r²SCAN run on SrGaAl3 (I4mm) finished: volume-normalized absorption cross section of a small nanosphere in water (400–700 nm) = 9.5 μm²/μm³, volume-normalized absorption cross section of a small nanosphere in water (700–1350 nm) = 5.2 μm²/μm³
r²SCAN run on Hf2Al6Ge (C2/m) finished: volume-normalized absorption cross section of a small nanosphere in water (400–700 nm) = 9.4 μm²/μm³, volume-normalized absorption cross section of a small nanosphere in water (700–1350 nm) = 3.3 μm²/μm³
r²SCAN run on As3P (Pmm2) finished: volume-normalized absorption cross section of a small nanosphere in water (400–700 nm) = 6.3 μm²/μm³, volume-normalized absorption cross section of a small nanosphere in water (700–1350 nm) = 2.4 μm²/μm³
r²SCAN run on RhIr2Sn4 (R-3m) finished: volume-normalized absorption cross section of a small nanosphere in water (400–700 nm) = 16 μm²/μm³, volume-normalized absorption cross section of a small nanosphere in water (700–1350 nm) = 6.5 μm²/μm³
r²SCAN run on IrPt4Cu3 (I4/mmm) finished: volume-normalized absorption cross section of a small nanosphere in water (400–700 nm) = 11 μm²/μm³, volume-normalized absorption cross section of a small nanosphere in water (700–1350 nm) = 2.2 μm²/μm³
r²SCAN run on FePdAu (Cmcm) finished: volume-normalized absorption cross section of a small nanosphere in water (400–700 nm) = 16 μm²/μm³, volume-normalized absorption cross section of a small nanosphere in water (700–1350 nm) = 5.3 μm²/μm³
r²SCAN run on Ca3Au2Sn (P4/mmm) finished: volume-normalized absorption cross section of a small nanosphere in water (400–700 nm) = 34 μm²/μm³, volume-normalized absorption cross section of a small nanosphere in water (700–1350 nm) = 3.8 μm²/μm³
r²SCAN run on Sr2Cu4SnSb3 (P-4m2) finished: volume-normalized absorption cross section of a small nanosphere in water (400–700 nm) = 13 μm²/μm³, volume-normalized absorption cross section of a small nanosphere in water (700–1350 nm) = 9.7 μm²/μm³
r²SCAN run on La2YRhPd2Sn3 (Amm2) finished: volume-normalized absorption cross section of a small nanosphere in water (400–700 nm) = 13 μm²/μm³, volume-normalized absorption cross section of a small nanosphere in water (700–1350 nm) = 3.9 μm²/μm³
r²SCAN run on Sr2Au4In5 (Immm) finished: volume-normalized absorption cross section of a small nanosphere in water (400–700 nm) = 17 μm²/μm³, volume-normalized absorption cross section of a small nanosphere in water (700–1350 nm) = 3.4 μm²/μm³
r²SCAN run on ZrRh4Zn3 (R-3m) finished: volume-normalized absorption cross section of a small nanosphere in water (400–700 nm) = 13 μm²/μm³, volume-normalized absorption cross section of a small nanosphere in water (700–1350 nm) = 5.9 μm²/μm³
r²SCAN run on BaRhPF (P4/nmm) finished: volume-normalized absorption cross section of a small nanosphere in water (400–700 nm) = 15 μm²/μm³, volume-normalized absorption cross section of a small nanosphere in water (700–1350 nm) = 12 μm²/μm³